We ran HSE06 on r²SCAN geometries on an O atom (bonded to 1 In and 2 Ga at 1.86 to 2.10 Å) in a-InGaZnO (In:Ga:Zn = 2:3:1) (melt-quench model no. 4, without defects) (remark: such values missed their lab check; a learned potential made the glass) and found that its oxygen-17 quadrupolar coupling C_Q is 5.58 MHz.